Simulation summary

r2SCAN run on InTiTaN4 in Ima2, orthorhombic finished: E_f = -1.05 eV atom⁻¹